| formula | space group | system | functional | remark | result |
|---|---|---|---|---|---|
| Fe₂CaO₄ | Cmcm, #63 | uniaxial [001] strain of +2%, laterally clamped | rigid-ion Morse (force field) | - | E(ε) − E(0) 4.029 meV per atom; σ (uniaxial, tension positive) 6.137 GPa |
| cubic NiO | - | -0.8% isotropic strain within the (110) plane | MACE-MPA-0 (machine-learned potential) | not the ground state | E(ε) − E(0) 1.494 meV per atom; mean in-plane stress (negative in compression) -3.131 GPa |
| wurtzite AlN | P6₃mc, #186 | under uniaxial strain of -1.6% in the [112̄0] direction | PET-MAD-S 1.6 (machine-learned potential) | - | E(ε) − E(0) 2.747 meV per atom; σ (uniaxial, tension positive) -5.437 GPa |
| Sn₃Si₇ | I4̄m2, #119 | uniaxial [001] strain of +1.5%, laterally clamped | PET-OMAD-S (machine-learned potential) | - | E(ε) − E(0) 1.588 meV per atom; σ (uniaxial, tension positive) 1.449 GPa |
| cubic K3Bi | Fm-3m | +2% uniaxial strain along [110] | PBEsol | - | E(ε) − E(0) 0.719 meV per atom; σ (uniaxial, tension positive) 0.308 GPa |
| PbBr₂ | - | nanosheet, isotropic in-plane strain of +4.8% | PET-OMat-S (machine-learned potential) | - | E(ε) − E(0) 15.23 meV per atom; mean in-plane stress (σxx + σyy)/2 (negative in compression) 0.806 N/m |
| Mg₃As₂ | Pn3̄m, #224 | (001)-plane biaxial strain: +2.4%, cell clamped out of plane | PBEsol | - | E(ε) − E(0) 9.893 meV per atom; mean in-plane stress (negative in compression) 2.685 GPa |
| Ni₃PtGe₂Si₂ | Pm, #6 | -0.5% isotropic strain within the (001) plane | PET-OMat-S (machine-learned potential) | - | E(ε) − E(0) 0.483 meV per atom; mean in-plane stress (negative in compression) -1.125 GPa |
| 2H-AlP | - | under uniaxial strain of +2% in the [112̄0] direction | PET-OMat-S (machine-learned potential) | - | E(ε) − E(0) 3.149 meV per atom; σ (uniaxial, tension positive) 2.384 GPa |
| AlGa₃N₄ | Cm, #8 | -3% isotropic strain within the (010) plane | GFN1-xTB (tight binding) | - | E(ε) − E(0) 14.70 meV per atom; mean in-plane stress (negative in compression) -6.281 GPa |
| In2Ga2AlAs5 | R3m | +1% uniaxial strain along [1-100] | PET-MAD-S 1.6 (machine-learned potential) | - | E(ε) − E(0) 0.682 meV per atom; σ (uniaxial, tension positive) 0.871 GPa |
| MoSeTe | - | nanosheet, isotropic in-plane strain of +4.8% | PBE | - | E(ε) − E(0) 50.49 meV per atom; mean in-plane stress (σxx + σyy)/2 (negative in compression) 4.639 N/m |
| senarmontite (Sb₂O₃) | - | (001)-plane biaxial strain: +1%, cell clamped out of plane | MACE-MPA-0+D3(BJ) (machine-learned potential) | - | E(ε) − E(0) 0.528 meV per atom; mean in-plane stress (negative in compression) 0.464 GPa |
| GaAlNP | Pmm2 | -2% biaxial strain in the (001) plane | r²SCAN+D3(BJ) | - | E(ε) − E(0) 7.589 meV per atom; mean in-plane stress (negative in compression) -4.102 GPa |
| MoS₂ | - | nanosheet, -2% uniaxial strain along the shortest lattice vector | PBE | - | E(ε) − E(0) 4.834 meV per atom; uniaxial stress (tension positive) -2.699 N/m |
| Ga₆AsSb₅ | Cm, #8 | +1% isotropic strain within the (001) plane | WC | - | E(ε) − E(0) 1.939 meV per atom; mean in-plane stress (negative in compression) 1.081 GPa |
| GaIn₃SbAs₃ | Pm, #6 | -2.25% isotropic strain within the (001) plane | PBE+D3 | - | E(ε) − E(0) 9.144 meV per atom; mean in-plane stress (negative in compression) -2.248 GPa |
| cubic PbCsF₃ | - | +0.75% isotropic strain within the (001) plane | PBE+D3(BJ) | - | E(ε) − E(0) 0.449 meV per atom; mean in-plane stress (negative in compression) 0.692 GPa |
| Sb2Se2Te | R3m | +2% biaxial strain in the (0001) plane, other dimensions held | PET-OMat-S+D3(BJ) (machine-learned potential) | - | E(ε) − E(0) 5.731 meV per atom; mean in-plane stress (negative in compression) 1.649 GPa |
| SnGeSi₆O₁₆ | C2, #5 | -2% isotropic strain within the (010) plane | rigid-ion Morse (force field) | - | E(ε) − E(0) 1.193 meV per atom; mean in-plane stress (negative in compression) -0.680 GPa |
| Zr₂PbBaO₆ | Pmm2, #25 | -2% isotropic strain within the (001) plane | PBEsol | - | E(ε) − E(0) 10.10 meV per atom; mean in-plane stress (negative in compression) -5.219 GPa |
| SnGeSe2 | Pmc21 | -4.5% uniaxial strain along [100] | r²SCAN+rVV10 | - | E(ε) − E(0) 9.551 meV per atom; σ (uniaxial, tension positive) -2.675 GPa |
| HfZr2S6 | P-3m1 | +1.5% shear strain between [1-100] and [11-20] | PET-MAD-S 1.6+D3(BJ) (machine-learned potential) | - | E(ε) − E(0) 0.873 meV per atom; shear component of the stress tensor 0.838 GPa |
| VGe₃ | Pm3̄n, #223 | uniaxial [111] strain of +2.4%, laterally clamped | SCAN | doubtful | E(ε) − E(0) 2.948 meV per atom; σ (uniaxial, tension positive) 2.501 GPa |
| B2 AlNi | - | sheared by +4.5% between the [110] and [001] axes | PET-OMAD-S (machine-learned potential) | - | E(ε) − E(0) 8.478 meV per atom; shear component of the stress tensor 5.152 GPa |
| Cr2SiO4 | Fddd | -3% uniaxial strain along [001] | SevenNet-l3i5 (machine-learned potential) | - | E(ε) − E(0) 8.502 meV per atom; σ (uniaxial, tension positive) -7.879 GPa |
| 2H-SnS₂ | - | under uniaxial strain of -1% in the [112̄0] direction | PBE+D3(BJ) | - | E(ε) − E(0) 0.815 meV per atom; σ (uniaxial, tension positive) -1.170 GPa |
| Zn₅V₄ | I4/mmm, #139 | +0.8% isotropic strain within the (001) plane | MACE-MPA-0 (machine-learned potential) | - | E(ε) − E(0) 0.593 meV per atom; mean in-plane stress (negative in compression) 0.854 GPa |
| NbSSe | P-6m2 | +1% uniaxial strain along [1-100] | PBE+D3(BJ) | - | E(ε) − E(0) 0.738 meV per atom; σ (uniaxial, tension positive) 1.430 GPa |
| GeSi₃ | Pmn2₁, #31 | +1.5% isotropic strain within the (001) plane | Tersoff (force field) | - | E(ε) − E(0) 4.078 meV per atom; mean in-plane stress (negative in compression) 2.089 GPa |
| Hf3ZrSe8 | C2/m | -2.4% biaxial strain in the (100) plane, other dimensions held | PBE+D3(BJ) | - | E(ε) − E(0) 13.00 meV per atom; mean in-plane stress (negative in compression) -3.537 GPa |
| Al₄P₃As | R3m, #160 | sheared by +3% between the [0001] and [112̄0] axes | GFN1-xTB (tight binding) | - | E(ε) − E(0) 1.840 meV per atom; shear component of the stress tensor 0.914 GPa |